Simulation summary

When monoclinic In2ZnS4 (#10) is calculated with AMSET (on r2SCAN's bands), the electron drift mobility in the photodiode is 163.8 cm² V⁻¹ s⁻¹ and the photodiode hole mobility μ_h is 9.3 cm² V⁻¹ s⁻¹.

We ran AMSET (on HSE06's bands) on tetragonal Ga2ZnSiAs4 (#121) (wavelength: 681, thickness: 600, diameter: 5, bias: 1.2, gap: HSE06, bands: hse06) and found that its electron drift mobility in the photodiode is 1543.9 cm² V⁻¹ s⁻¹ and its photodiode hole mobility μ_h is 315.9 cm² V⁻¹ s⁻¹.